Simulation summary

compound & system & functional & remark & result \\
\hline
amorphous SiO$_2$ surface with an OH density of 4.1 nm⁻² & reaction [C2H3O2]* + RuCpEt(CO)2 → [C2H3O2]Ru(C5H5)Et(CO)* + CO (RuCpEt(CO)2 = dicarbonyl(cyclopentadienyl)(ethyl)ruthenium) at a full inhibitor layer of acetic acid (bound by AcOH + OH* → C2H3O2* + H2O; 3.4 per nm²), less one molecule per cell,, 1.45 nm² cell & rev-vdW-DF2//r2SCAN+rVV10 & not checked against measurements; an unconfirmed saddle; one patch of a glass that a learned potential made; the slab has a lower form & ΔE‡ relative to the separated reactants 1.80 eV; E$_{TS}$ − E$_{IS}$, with the adsorbed state as initial state (IS) 2.41 eV \\
chlorinated monoclinic HfO$_2$($\bar{1}$11) slab with a terminal Cl density of 2.3 nm⁻² and a bridging Cl density of 6.9 nm⁻² & reaction Mo(PhEt)2 → Mo(PhEt)* + PhEt (Mo(PhEt)2 = bis(ethylbenzene)molybdenum), 1.31 nm² cell, gas at 10 Pa & transition-state theory on optB88-vdW//r2SCAN+rVV10 & r2SCAN+rVV10 missed its lab check on sticking probabilities; a lower path may exist; a spin crossing wasn't calculated; includes the strain of a crowded layer; the saddle may be that of another motion & log10 k$_r$ (reverse reaction, k$_r$ in s⁻¹) at 250 °C 7.3; log10 of the fraction of impinging molecules that react at 250 °C -9.3 \\
bare Cu(111) surface & reaction Rh(acac)3 → C15H20O6Rh* + H* (by C-H scission; Rh(acac)3 = tris(acetylacetonato)rhodium), 1.48 nm² cell & optB88-vdW//r2SCAN+rVV10 & not checked against measurements & ΔE, separated reactants → adsorbed products -0.52 eV \\
bare Ru(0001) surface & H2 adsorbed on a full inhibitor layer of CF3COOH (bound by CF3COOH → C2O2F3* + ½ H2; 6.3 per nm²), 1.57 nm² cell & optB88-vdW//r2SCAN+rVV10 & r2SCAN+rVV10 missed its lab check on layers' densities and losses & molecular E$_{ads}$, negative for exothermic adsorption -0.40 eV \\
β-Si3N4(0001) with 6.0 OH and 6.0 NH per nm², carrying the product of O-H* + Mo(C6H6)2 → O-Mo(C6H6)(C6H6·H)* & H2 adsorbed, 1.50 nm² cell, gas at 10 Pa & transition-state theory on HSE06-D3(BJ)//r2SCAN+rVV10 & not checked against measurements; the slab has a lower form & log10(θ) at adsorption-desorption equilibrium for the intact molecule, 250 °C, reactions ignored -7.5 \\
a-MoO$_3$ surface (4.1 OH nm⁻²) representing the native oxide of molybdenum & reaction Ru(EtCp)2 → C14H17Ru* + H* (by C-H scission; Ru(EtCp)2 = bis(ethylcyclopentadienyl)ruthenium) at a full inhibitor layer of aniline (bound by aniline + OH* → C6H6N* + H2O; 2.7 per nm²), 1.46 nm² cell, gas at 10 Pa & transition-state theory on optB88-vdW//r2SCAN+rVV10 & not checked against measurements; from a constrained structure, not a true saddle; one patch of a glass that a learned potential made; with estimated vibrations & Arrhenius activation energy E$_a$ with the adsorbed state as initial state, T = 250 °C 1.60 eV; common logarithm of the forward reaction rate coefficient (per second, from the adsorbed state) at 250 °C -1.8; log10 k$_r$ (reverse reaction, k$_r$ in s⁻¹) at 250 °C 2.6; log10 of the site-normalized forward reaction rate in s⁻¹ at 250 °C, treating the reaction as irreversible -4.7 \\
hydroxylated rutile SnO$_2$(110) (4.7 terminal and 4.7 bridging OH per nm²) & MoCl5 adsorbed, 1.29 nm² cell & optB88-vdW//r2SCAN+rVV10 & not checked against measurements; includes a surface proton's move; sensitive to the slab's thickness & molecular E$_{ads}$, negative for exothermic adsorption -1.91 eV \\
amorphous Ta$_2$O$_5$ (4.7 OH per nm²) with Mo(NtBu)2(NMe2)2 chemisorbed at a surface O-H site as O-Mo(NtBu)2(NMe2)* after loss of one dimethylamine molecule & reaction Mo(NtBu)2(NMe2)* + H2 → MoH(NtBu)(NHtBu)(NMe2)*, 1.27 nm² cell, gas at 10 Pa & transition-state theory on ωB97M-V//r2SCAN+rVV10 & not checked against measurements; one patch of a glass that a learned potential made; the product can fall back, so it assumes a further step that takes 1 s; the reference surface relaxed to a lower form; the slab has a lower form; with estimated vibrations & log10 of net reaction events per site per second at 150 °C, disregarding competing reactions -16.6; log10 of net reaction events per site per second at 250 °C, disregarding competing reactions -13.0; log10 of net reaction events per site per second at 350 °C, disregarding competing reactions -10.8; log10 of net reaction events per site per second at 450 °C, disregarding competing reactions -10.8 \\
bare Mo(110) surface & reaction [C5H4N]* + MoF6 → F* + [C5H4N]MoF5* at a full inhibitor layer of pyridine (bound by pyridine → C5H4N* + ½ H2; 4.6 per nm²), 1.54 nm² cell & optB88-vdW//r2SCAN+rVV10 & not checked against measurements; from a constrained structure, not a true saddle & ΔE‡ relative to the separated reactants -0.20 eV \\
clean TiN (100) facet & reaction Mo(cht)(CO)3 → C10H7MoO3* + H* (by C-H scission, on the surface's metal atoms; Mo(cht)(CO)3 = tricarbonyl(cycloheptatriene)molybdenum) at a full inhibitor layer of pyridine (bound by pyridine → C5H4N* + ½ H2; 4.5 per nm²), less one molecule per cell,, 1.78 nm² cell & r2SCAN+rVV10 & not checked against measurements & ΔE‡ relative to the separated reactants 1.73 eV; ΔE‡ shift of the TS level by the inhibitor (inhibited − uninhibited, best site on each) 2.45 eV \\
bare W(110) & reaction HfCl4 → HfCl3* + Cl* at a full inhibitor layer of 1-octanethiol (bound by OctSH → C8H17S* + ½ H2; 6.1 per nm²), less one molecule per cell,, 1.48 nm² cell & rev-vdW-DF2//r2SCAN+rVV10 & not checked against measurements; the inhibitors move aside, over an unknown barrier & ΔE, separated reactants → adsorbed products -0.12 eV \\
hydroxylated m-ZrO$_2$($\bar{1}$11) slab carrying 4.5 bridging OH per nm² & reaction Zr(NMe2)4 → Zr(NMe2)4* (between the inhibitors; Zr(NMe2)4 = tetrakis(dimethylamido)zirconium) at a full inhibitor layer of butanethiol (bound by BuSH + OH* → C4H9S* + H2O; 3.0 per nm²), less one molecule per cell,, 1.33 nm² cell, gas at 10 Pa & transition-state theory on optB88-vdW//r2SCAN+rVV10 & not checked against measurements; a lower path may exist; from a constrained structure, not a true saddle; the product can fall back, so it assumes a further step that takes 1 s; the top may be a constrained point on the way into the layer; with estimated vibrations & log10 of net reaction events per site per second at 150 °C, disregarding competing reactions 0.5; log10 of net reaction events per site per second at 250 °C, disregarding competing reactions -3.6; log10 of net reaction events per site per second at 350 °C, disregarding competing reactions -6.5 \\
disordered RuO2 layer on Ru(0001), with 3.8 OH per nm² (a model of ruthenium's native oxide) & reaction C3H9Si* + H2O → C3H10OSi + H* at a full inhibitor layer of (dimethylamino)trimethylsilane (bound by SiMe3(NMe2) + H* → SiC3H9* + C2H7N; 2.5 per nm²), 1.57 nm² cell & r2SCAN+rVV10 & one patch of a glass that a learned potential made & Si–O separation at the saddle point for the bond that forms 1.94 Å; H–O separation at the saddle point for the bond that forms 1.09 Å; O–H separation at the saddle point for the bond that breaks 1.36 Å; Si–O separation at the saddle point for the bond that breaks 1.87 Å; lower bound on the imaginary frequency of the transition state 492 cm-1 \\
GaN(0001), with OH on three in four of the top Ga atoms and H2O on the rest & reaction O-H* + Ru(tmm)(CO)3 → O-Ru(CO)3(tmm·H)* (Ru(tmm)(CO)3 = tricarbonyl(trimethylenemethane)ruthenium), 1.05 nm² cell, gas at 10 Pa & transition-state theory on r2SCAN+rVV10 & this method missed its lab check on sticking probabilities; includes a surface proton's move; other bonds change too; the polar slab has an unscreened field; the slab has a lower form; with estimated vibrations & log10 k$_r$ (reverse reaction, k$_r$ in s⁻¹) at 250 °C 5.7 \\
amorphous WO3 with 4.1 OH per nm² (a model of tungsten's native oxide), carrying the product of O-H* + Mo(MeCp)(CO)2(NO) → O-Mo(CO)2(NO)* + MeCpH & reaction Mo(CO)2(NO)* + H2 → Mo(CO)(NO)(H2)* + CO, 1.46 nm² cell, gas at 10 Pa & transition-state theory on optB88-vdW//r2SCAN+rVV10 & not checked against measurements; one patch of a glass that a learned potential made; the precursor's own reaction is doubtful & E$_a$,des of the gaseous product at 250 °C (Arrhenius) 0.13 eV; decadic logarithm of the rate constant for release of the gaseous product from the surface in s⁻¹ at 250 °C 12.6 \\
Si(100)(2×1) saturated with one OH/H pair per dimer (all OH on one side of the row) & reaction Ru(dmbd)(CO)3 → Ru(dmbd)(CO)2* + CO (Ru(dmbd)(CO)3 = tricarbonyl(2,3-dimethylbutadiene)ruthenium), 1.18 nm² cell & r2SCAN+rVV10 & this method missed its lab check on barriers & E$_{TS}$ − E$_{IS}$, with the adsorbed state as initial state (IS) 1.72 eV; ΔE‡ relative to the separated reactants 1.01 eV \\
a-Si$_2$N$_2$O (NH$_2$: 1.7 nm⁻², OH: 3.4 nm⁻², NH: 3.4 nm⁻²) & reaction N-H* + Ru(PhEt)(Et-chd) → N-Ru(Et-chd)(PhEt·H)* (Ru(PhEt)(Et-chd) = (1-ethyl-1,4-cyclohexadiene)(ethylbenzene)ruthenium), 1.18 nm² cell & ωB97M-V//r2SCAN+rVV10 & not checked against measurements; its edge-sharing tetrahedra may be unusually reactive; one patch of a glass that a learned potential made; the slab has a lower form & ΔE, separated reactants → adsorbed products 0.37 eV \\
wurtzite CoO(0001) with 5.7 bridging OH per nm² (a model of cobalt's native oxide) & reaction [C4H9O3P]* + HfCl4 → Cl* + [C4H9O3P]HfCl3* at a full inhibitor layer of butylphosphonic acid (bound by BuPO3H2 → PC4H10O3* + H*; 2.8 per nm²), less one molecule per cell,, 1.40 nm² cell & optB88-vdW//r2SCAN+rVV10 & not checked against measurements; from a constrained structure, not a true saddle; this method nearly closes the oxide's gap & ΔE‡ relative to the separated reactants -1.91 eV; E$_{TS}$ − E$_{IS}$, with the adsorbed state as initial state (IS) 1.07 eV \\